Simulation summary

With PBEsol, we obtain for CaMnFeP2 [I-4m2] (-2% biaxial strain in the (001) plane) an average volume per atom of 13.9 Å^3/atom.
Calculations on Zn2PCl [No. 156] (+3% isotropic strain within the (0001) plane) with SevenNet-l3i5+D3(BJ) (machine-learned potential) yield an average volume per atom of 23.2 Å^3/atom.
Calculations on NaGaSeTe [No. 99] with PBEsol yield an average volume per atom of 23.4 Å^3/atom.
Calculations on Cu3GeO4 [Cm] with rVV10 yield an average volume per atom of 11.6 Å^3/atom.